DFT results

Calculations on a C atom (in C3H7O; bonded to H, O and 2 C) of reacted acetone (turned into C3H7O (with H from the slab, on Si)) on H-covered Si(100)-p(2×1) with all dimers doubly occupied (one H per dimer Si) (coverage 0.85 per nm²) with r²SCAN ΔSCF on r²SCAN+rVV10 geometries (remark: not checked against measurements; other products may be lower) yield a core-level C 1s binding-energy shift (relative to C bonded to O and 2 C in gaseous acetone) of -2.75 eV, an initial-state part of the C 1s shift (relative to C bonded to O and 2 C in gaseous acetone) of -0.58 eV and a final-state (screening) part of the C 1s shift (relative to C bonded to O and 2 C in gaseous acetone) of -2.17 eV.
With r²SCAN ΔSCF on r²SCAN+rVV10 geometries, we obtain for a C atom (bonded to 3 H and N; one of 8 alike) of intact adsorbed Zr(NMe2)4 on 0.25 ML O(fcc)/Ir(111)-(2×2) (coverage 0.98 per nm²) (remark: not checked against measurements) a C 1s BE shift (adsorbate-free surface WF added, ref. C bonded to 3 H and N in TDMAZ gas) of -0.74 eV, an initial-state part of the C 1s shift (relative to C bonded to 3 H and N in gaseous Zr(NMe2)4, after adding the adsorbate-free surface's work function) of 1.37 eV and a final-state (screening) part of the C 1s shift (relative to C bonded to 3 H and N in gaseous Zr(NMe2)4, after adding the adsorbate-free surface's work function) of -2.11 eV.
With RPBE ΔSCF on r²SCAN+rVV10 geometries, we obtain for a C atom (bonded to 2 H and 2 C; one of 2 alike) of intact adsorbed BuNH2 on adsorbate-free Ru (0001) facet (coverage 0.99 per nm²) (remark: not checked against measurements) a core-level C 1s binding-energy shift (relative to C bonded to 2 H and 2 C in gaseous BuNH2, 1.52 and 1.52 Å from its heavy neighbours, after adding the adsorbate-free surface's work function) of -0.86 eV.
Calculations on a C atom (bonded to 3 H and Al; one of 2 alike) of intact adsorbed AlMe3 on 0.5 ML O(3-fold hollow)/Mo(110)-(2×1) (coverage 0.89 per nm²) with RPBE ΔSCF on r²SCAN+rVV10 geometries (remark: not checked against measurements; at best metastable, as a reacted form is lower) yield a C 1s binding energy shift relative to C bonded to 3 H and Al in gas-phase trimethylaluminum, with the work function of the adsorbate-free surface added of -1.38 eV.
With HSE06 ΔSCF on r²SCAN+rVV10 geometries, we obtain for a C atom (in C6H16NSi; bonded to H, 2 C and N; one of 2 alike) of reacted SiH3(NiPr2) (split into C6H16NSi (on Al and O) and H (on Al)) on bare alpha-Al2O3 (0001) (coverage 0.73 per nm²) (remark: not checked against measurements; other products may be lower) a core-level C 1s binding-energy shift (relative to C bonded to H, N and 2 C in gaseous SiH3(NiPr2)) of -0.04 eV.
Calculations on a C atom (in CH3; bonded to 3 H, and to 3 Cu of the surface; one of 2 alike) of reacted InMe3 (split into CH3In (on Cu) and 2 × CH3 (on Cu)) on adsorbate-free Cu (111) facet (coverage 1.14 per nm²) with r²SCAN ΔSCF on r²SCAN+rVV10 geometries (remark: not checked against measurements; other products may be lower) yield a C 1s core-level shift relative to C bonded to 3 H and In in gas-phase InMe3, with the work function of the adsorbate-free surface added of -0.77 eV, an initial-state part of the C 1s shift (relative to C bonded to 3 H and In in gaseous InMe3, after adding the adsorbate-free surface's work function) of 1.98 eV and a final-state (screening) part of the C 1s shift (relative to C bonded to 3 H and In in gaseous InMe3, after adding the adsorbate-free surface's work function) of -2.75 eV.
With r²SCAN ΔSCF on r²SCAN+rVV10 geometries, we obtain for a C atom (bonded to 3 H and C; one of 2 alike) of intact adsorbed 3-hexyne on clean TiN(100) (coverage 0.86 per nm²) (remark: not checked against measurements; a bond of the surface opens; the hole is probably overscreened in this small cell) a core-level C 1s binding-energy shift (relative to C bonded to 3 H and C in gaseous hexyne, after adding the adsorbate-free surface's work function) of -2.13 eV and a final-state (screening) part of the C 1s shift (relative to C bonded to 3 H and C in gaseous hexyne, after adding the adsorbate-free surface's work function) of -1.92 eV.
With HSE06 ΔSCF on r²SCAN geometries, we obtain for interstitial C in monoclinic HfO2 [P21/c] (charge +2, atom: C with 2 O at 1.32 to 1.34 Å and 2 Hf at 2.35 to 2.62 Å, part of the defect) (remark: such values missed their lab check) a C 1s binding energy minus that of interstitial carbon in charge state +4 of -3.15 eV.